Simulation summary

Q: What does DFT-PBEsol give for a 4-atom Rh cluster on monolayer h-BN (unreacted with the surface) (remark: the same calculation in r2SCAN+rVV10 missed its lab check)?
A: The energy of the heaped or upright form less the flat-lying form is -1.38 eV.

Task: estimate the rev-vdW-DF2 result for Ta_3 on unpassivated Si(100) p(2×2) (buckled-dimer reconstruction) (unreacted adsorbed state) (remark: the same calculation in r2SCAN+rVV10 missed its lab check; an atom lies within the surface; rests on an intact structure that is metastable against reacting with the surface; the flat form isn't level).
Answer: energy of the heaped or upright form less the flat-lying form 1.47 eV

Task: estimate the r2SCAN+rVV10 result for a 6-atom Re cluster on monolayer WSe2 (unreacted with the surface) (remark: this method missed its lab check).
Answer: energy of the heaped or upright form less the flat-lying form -3.25 eV

Q: What does DFT-PBEsol give for silver cluster (n = 3) on a bare WC(0001) substrate with an tungsten-terminated surface (unreacted adsorbed state) (remark: the same calculation in r2SCAN+rVV10 missed its lab check)?
A: The energy of the heaped or upright form less the flat-lying form is 1.05 eV.

Task: estimate the RPA@PBEsol//r2SCAN+rVV10 result for Ag_4 cluster on 1L-WS2 (unreacted adsorbed state) (remark: not checked against measurements; its convergence wasn't tested).
Answer: energy of the heaped or upright form less the flat-lying form -0.14 eV

Task: estimate the RPBE result for a 6-atom Cu cluster on bare TiN(100) (unreacted with the surface) (remark: the same calculation in r2SCAN+rVV10 missed its lab check; the flat form isn't level).
Answer: energy of the heaped or upright form less the flat-lying form -0.51 eV

Q: What does r2SCAN+rVV10 give for Ru cluster with 6 atoms on Rh(111) (unreacted adsorbed state) (remark: this method missed its lab check; the slab's magnetism may be an artefact; its magnetic state differs between methods)?
A: The energy of the heaped or upright form less the flat-lying form is 0.66 eV.

Q: What does HSE06+D3(BJ)//r2SCAN+rVV10 give for a 4-atom In cluster on hydroxylated α-Al2O3(0001), with 15.3 bridging OH per nm² (unreacted with the surface) (remark: the same calculation in r2SCAN+rVV10 missed its lab check)?
A: The energy of the heaped or upright form less the flat-lying form is 0.47 eV.

Q: What does r2SCAN+rVV10 give for Cu cluster with 4 atoms on Ru(0001) (unreacted adsorbed state) (remark: this method missed its lab check; the program warned about an electronic state)?
A: The energy of the heaped or upright form less the flat-lying form is 1.08 eV.

Task: estimate the RPBE result for Al_5 on clean ZrN(100) (unreacted adsorbed state) (remark: the same calculation in r2SCAN+rVV10 missed its lab check; the program warned about an electronic state).
Answer: energy of the heaped or upright form less the flat-lying form 0.21 eV

Task: estimate the r2SCAN+rVV10 result for Ag cluster with 4 atoms on Cu(100) (unreacted adsorbed state) (remark: this method missed its lab check).
Answer: energy of the heaped or upright form less the flat-lying form 0.98 eV

Q: What does r2SCAN+rVV10 give for Pt_2 cluster on 1L-MoS2 (unreacted adsorbed state) (remark: this method missed its lab check)?
A: The energy of the heaped or upright form less the flat-lying form is 0.69 eV.

Task: estimate the DFT-PBEsol result for Rh cluster with 4 atoms on Mo(110) (unreacted adsorbed state) (remark: the same calculation in r2SCAN+rVV10 missed its lab check).
Answer: energy of the heaped or upright form less the flat-lying form 2.82 eV

Task: estimate the RPBE result for Ag_2 on clean TiC(100) (unreacted adsorbed state) (remark: the same calculation in r2SCAN+rVV10 missed its lab check).
Answer: energy of the heaped or upright form less the flat-lying form 0.04 eV

Task: estimate the r2SCAN+rVV10 result for Mn_5 on clean GaN(10-10) (unreacted adsorbed state) (remark: this method missed its lab check).
Answer: energy of the heaped or upright form less the flat-lying form 1.38 eV

Q: What does HSE06+D3(BJ)//r2SCAN+rVV10 give for Mo_4/SiO2(101) (α-cristobalite, 4.9 Si-CH3 nm⁻²) (unreacted adsorbed state) (remark: the same calculation in r2SCAN+rVV10 missed its lab check)?
A: The energy of the heaped or upright form less the flat-lying form is -0.39 eV.

Task: estimate the DFT-PBEsol result for Ag cluster with 5 atoms on Al(111) (unreacted adsorbed state) (remark: the same calculation in r2SCAN+rVV10 missed its lab check).
Answer: energy of the heaped or upright form less the flat-lying form 0.58 eV

Task: estimate the r2SCAN+rVV10 result for a 4-atom Cu nanocluster on W(110) with O occupying threefold hollows in a (2×1) superstructure at 50% of a monolayer (unreacted adsorbed state) (remark: this method missed its lab check; a larger cell may hold a lower, longer shape).
Answer: energy of the heaped or upright form less the flat-lying form 0.51 eV

Task: estimate the HSE06+D3(BJ)//r2SCAN+rVV10 result for Ti_4 on clean AlN(10-10) (unreacted adsorbed state) (remark: the same calculation in r2SCAN+rVV10 missed its lab check; the program warned about an electronic state; the flat form isn't level).
Answer: energy of the heaped or upright form less the flat-lying form 2.00 eV

Task: estimate the rev-vdW-DF2 result for an adsorbed ruthenium cluster of 6 atoms on clean α-MoO3(010) (unreacted adsorbed state) (remark: the same calculation in r2SCAN+rVV10 missed its lab check).
Answer: energy of the heaped or upright form less the flat-lying form -0.73 eV

Task: estimate the DFT-PBEsol result for a 4-atom In cluster on bare θ-TaN(0001), ending in Ta (unreacted with the surface) (remark: the same calculation in r2SCAN+rVV10 missed its lab check; a larger cell may hold a lower, longer shape).
Answer: energy of the heaped or upright form less the flat-lying form 1.44 eV

Q: What does RPBE give for a 4-atom Cu cluster on bare RuAl(110) (unreacted with the surface) (remark: the same calculation in r2SCAN+rVV10 missed its lab check)?
A: The energy of the heaped or upright form less the flat-lying form is 0.81 eV.

Task: estimate the DFT-PBEsol result for graphene-supported Pd_4 cluster (unreacted adsorbed state) (remark: the same calculation in r2SCAN+rVV10 missed its lab check).
Answer: energy of the heaped or upright form less the flat-lying form -0.68 eV

Task: estimate the DFT-PBEsol result for Ag_3/ZnO(10-10) (wurtzite, bare surface) (unreacted adsorbed state) (remark: the same calculation in r2SCAN+rVV10 missed its lab check).
Answer: energy of the heaped or upright form less the flat-lying form 0.26 eV

Task: estimate the DFT-PBEsol result for a cluster of 5 Rh atoms on the clean β-Mo2N(001) surface (unreacted adsorbed state) (remark: the same calculation in r2SCAN+rVV10 missed its lab check).
Answer: energy of the heaped or upright form less the flat-lying form 0.95 eV

Task: estimate the RPBE result for Mo cluster with 6 atoms on Ag(111) (unreacted adsorbed state) (remark: the same calculation in r2SCAN+rVV10 missed its lab check; rests on an intact structure that is metastable against reacting with the surface).
Answer: energy of the heaped or upright form less the flat-lying form -0.24 eV

Task: estimate the DFT-PBEsol result for Mo cluster with 5 atoms on Pt(111) (unreacted adsorbed state) (remark: the same calculation in r2SCAN+rVV10 missed its lab check; rests on an intact structure that is metastable against reacting with the surface).
Answer: energy of the heaped or upright form less the flat-lying form 0.63 eV

Task: estimate the r2SCAN+rVV10 result for Mo_4 cluster on 1L-MoSe2 (unreacted adsorbed state) (remark: this method missed its lab check; rests on an intact structure that is metastable against reacting with the surface).
Answer: energy of the heaped or upright form less the flat-lying form -0.48 eV

Task: estimate the r2SCAN+rVV10 result for Cu_6 cluster on β-Si3N4(10-10) with 4.5 NH2 and 4.5 NH groups per nm² (unreacted adsorbed state) (remark: this method missed its lab check; may include a change of the surface itself).
Answer: energy of the heaped or upright form less the flat-lying form -0.33 eV

Q: What does r2SCAN+rVV10 give for a 5-atom Ir cluster on bare rutile TiO2(110) (unreacted with the surface) (remark: this method missed its lab check; depends on the slab's thickness)?
A: The energy of the heaped or upright form less the flat-lying form is -1.16 eV.